[r2SCAN+rVV10] monoclinic TiWO₄ (C2/m): shear modulus = 108 GPa, tensile modulus = 281 GPa